First-principles data

amorphous In-Ga-O with In:Ga = 1:2, O atom (bonded to 2 In and 1 Ga; to 3 In and 1 Ga without the defect; 2.24 Å from the defect) at an O vacancy (charge +2; the missing O was bonded to 1 In and 2 Ga; nearest metals Ga at 2.1 Å, In at 2.1 Å, Ga at 2.2 Å, Ga at 2.6 Å and Ga at 3.4 Å) by DFT (r2SCAN) (remark: not checked against measurements; a learned potential made the glass; without the cell's charged background, about 0.2 eV higher per unit of positive charge; with the core hole its sign may differ) => initial-state contribution to the O 1s binding energy shift from the average over O atoms in the defect-free film 0.12 eV, initial-state ΔBE(O 1s) vs. the same atom without the defect 0.27 eV